Calculated properties

CoNaO4Sn (P-6, hexagonal); DFT-r2SCAN; E_f: -1.63 eV atom⁻¹